formula, space group, method, DOS within ~0.2 eV of EF [states/eV per atom]
Ti6In2O, "P-3m1, no. 164", LDA, 1.128